Calculated properties

We ran ωB97X-D3(BJ) on the gas-phase protolysis Ru(EtCp)(dmpd) + HCOOH → Ru(EtCp)(HCOO) + Hdmpd (Hdmpd: 2,4-dimethyl-1,3-pentadiene, dmpd: 2,4-dimethylpentadienyl) and found that its ΔS_r(T = 298 K, P = 1 bar) is 65.1 J/(mol K) and its ΣZPE(products) − ΣZPE(reactants) is -7.0 kJ/mol.
We ran r2SCAN-D4//ωB97X-D3(BJ) on the gas-phase dissociative ionization e⁻ + CrCl4 → CrCl3⁺ + Cl + 2 e⁻ (remark: not checked against measurements) and found that its 0 K thermochemical threshold energy is 12.73 eV.